- TlSrLaCuO5 (P4mm): r²SCAN+U energy above the hull (EAH) 7 meV atom⁻¹, mass density 7.55 g cm⁻³, formation energy with SOC -2.184 eV atom⁻¹
- Y2RhAgAl4 (Amm2): DFT-r2SCAN number of electrons in occupied 3p states per Al atom 2.3, centre of gravity of the occupied Al 3p states with respect to the Fermi energy -2.75 eV
- cubic Cs₂TlMnBr₆ (Fm3̄m): r²SCAN+U+rVV10 centre of gravity of the occupied Mn 3d states with respect to the Fermi energy -4.06 eV, number of electrons in occupied 4p states per Br atom 5.5, centre of gravity of the occupied Br 4p states with respect to the Fermi energy -2.33 eV
- monoclinic MgCdSe₂ (Cm): r²SCAN+rVV10 number of electrons in occupied 4d states per Cd atom 10, cadmium 4d band centre (filled states only, valence band top at zero) -7.53 eV, number of electrons in occupied 4p states per Se atom 5.3, selenium 4p band centre (filled states only, valence band top at zero) -1.71 eV
- monoclinic C₁₆H₁₃ClOS (Cc): r²SCAN+rVV10 formation energy per atom -0.06 eV atom⁻¹
- hexagonal Y₂Au₆Si₃ (P6̄2m): DFT-r2SCAN unscreened free-carrier plasma energy ħω_p 3.87 eV, minimum Drude plasma frequency over polarization directions 2.81 eV, lowest plasmon frequency 12.38 eV, plasmonic quality factor −ε1/ε2 at 633 nm 0.54, solar absorptance of an opaque sample 39 %, light transmittance τv of a 10 nm layer 38 %
- orthorhombic Cs₂Li₂ZrTe₄ (C222): r²SCAN+rVV10 ⟨q_Bader⟩(Cs) 0.79 e, ⟨q_Bader⟩(Li) 0.87 e, ⟨q_Bader⟩(Zr) 1.68 e, ⟨q_Bader⟩(Te) -1.25 e
- BaCaZn10 (Pmmm): DFT-r2SCAN C44 19.5 GPa, C55 34.6 GPa, C66 43.5 GPa
- RhPt3Si4 (Pm): DFT-r2SCAN rigidity modulus 90.2 GPa, modulus of elasticity in tension 235 GPa, Poisson coefficient 0.30, mass density 11.3 g cm⁻³, inverse volume compressibility 200 GPa, universal anisotropy index A^U 0.32
- tetragonal Mn₃Pd₁₂Sb (P4/mmm): DFT-r2SCAN d ln M/d ln V 0.18, inverse volume compressibility 163 GPa
- CaNb2O6 (Pbam): DFT-r2SCAN c-axis hole effective mass 1.6 m_e, hole effective mass along the b axis 2.9 m_e, hole effective mass along a 6.2 m_e
- cubic HfCoNiZn (F4̄3m): r²SCAN with spin–orbit coupling local orbital moment on Co for spin quantisation along the c axis 0.061 μB, local orbital moment on Ni for spin quantisation along the c axis 0.032 μB, cobalt orbital moment m_orb for S ∥ a 0.059 μB, nickel orbital moment m_orb for S ∥ a 0.010 μB